First-principles data

With GGA-PBEsol, we obtain for the (110) surface of Ti2CoZn (P4/mmm) (8.5 Å film) a net magnetic moment μ of 0.14 μB/atom.